Calculated properties

crystal & symmetry & system & functional & result \\
\hline
zinc blende GaSb & F$\bar{4}$3m, #216 & +1.5% strain applied along the [111] axis & rev-vdW-DF2 & E$_{strained}$ − E$_{unstrained}$ 1.846 meV/atom; applied uniaxial stress (σ > 0 for tension) 1.224 GPa \\
Y$_{2}$TaNbO$_{8}$ & C2, #5 & +3% strain applied along the [010] axis & PW91 & E$_{strained}$ − E$_{unstrained}$ 5.864 meV/atom; applied uniaxial stress (σ > 0 for tension) 4.870 GPa \\
In$_{2}$Ga$_{5}$AlN$_{8}$ & P3m1, #156 & biaxially strained by +0.8% in the (0001) plane & GFN1-xTB (tight binding) & E$_{strained}$ − E$_{unstrained}$ 1.001 meV/atom; direction-averaged in-plane stress σ$_{ip}$ (positive for tension) 1.417 GPa \\
cubic perovskite SrNbO3 & Pm-3m & -0.5% biaxial strain in the (001) plane & PET-MAD-S 1.6 (machine-learned potential) & E$_{strained}$ − E$_{unstrained}$ 0.841 meV/atom; direction-averaged in-plane stress σ$_{ip}$ (positive for tension) -2.066 GPa \\
cubic Na$_{2}$S & - & biaxially strained by -1.6% in the (001) plane & PBE & E$_{strained}$ − E$_{unstrained}$ 2.606 meV/atom; direction-averaged in-plane stress σ$_{ip}$ (positive for tension) -1.012 GPa \\
ferroelectric orthorhombic ZrO$_{2}$ & - & biaxially strained by -3.6% in the (100) plane & rigid-ion Morse (force field) & E$_{strained}$ − E$_{unstrained}$ 48.97 meV/atom; direction-averaged in-plane stress σ$_{ip}$ (positive for tension) -18.95 GPa \\
YSc2InN4 & Pmm2 & +2% biaxial strain in the (001) plane & PET-OMAD-S (machine-learned potential) & E$_{strained}$ − E$_{unstrained}$ 11.42 meV/atom; direction-averaged in-plane stress σ$_{ip}$ (positive for tension) 7.255 GPa \\
Sc$_{5}$In$_{2}$N$_{7}$ & C2/m, #12 & under biaxial strain of +1.6% in the (010) plane, other dimensions fixed & SevenNet-0 (machine-learned potential) & E$_{strained}$ − E$_{unstrained}$ 7.961 meV/atom; direction-averaged in-plane stress σ$_{ip}$ (positive for tension) 6.522 GPa \\
ScGa$_{3}$Al$_{2}$N$_{6}$ & Cm, #8 & +1.5% strain applied along the [100] axis & PET-OMAD-S (machine-learned potential) & E$_{strained}$ − E$_{unstrained}$ 1.724 meV/atom; applied uniaxial stress (σ > 0 for tension) 3.187 GPa \\
L12 Ni$_{3}$Mn & - & biaxially strained by +1% in the (111) plane & MACE-MPA-0 (machine-learned potential) & E$_{strained}$ − E$_{unstrained}$ 2.762 meV/atom; direction-averaged in-plane stress σ$_{ip}$ (positive for tension) 3.783 GPa \\
TbTe$_{2}$ & P4/nmm, #129 & biaxially strained by +2.25% in the (001) plane & SevenNet-0 (machine-learned potential) & E$_{strained}$ − E$_{unstrained}$ 6.346 meV/atom; direction-averaged in-plane stress σ$_{ip}$ (positive for tension) 1.575 GPa \\
Al3NPAs & P3m1 & +0.75% uniaxial strain along [0001] & PBE+D3 & E$_{strained}$ − E$_{unstrained}$ 0.488 meV/atom; applied uniaxial stress (σ > 0 for tension) 1.344 GPa \\